First-principles data

compound, case, method, remark, result
(110)-oriented CuCl surface, "reaction Cu* + Cl* + HCOOH(g) → Cu(HCOO)* + HCl(g) at a top Cu atom (originally bonded to 3 Cl), 1.60 nm² surface cell", HSE06-D3(BJ)//r²SCAN+rVV10, "not checked against measurements; the whole slab distorted, so it may not be the real surface", reaction energy of the ligand's uptake 1.04 eV
amorphous In-Zn-O with In:Zn = 1:1, "O atom (bonded to 1 In and 3 Zn; to 1 In and 2 Zn without the defect; 3.09 Å from the defect) at an O vacancy holding one H (charge +1; as H on metal; the missing O was bonded to 1 In and 3 Zn; nearest metals In at 1.8 Å, Zn at 2.1 Å, Zn at 2.3 Å, Zn at 3.1 Å and Zn at 3.3 Å)", LAK on r²SCAN geometries, such values missed their lab check; a learned potential made the glass; includes a lasting rearrangement of the glass, quadrupole coupling C_Q of ¹⁷O -3.29 MHz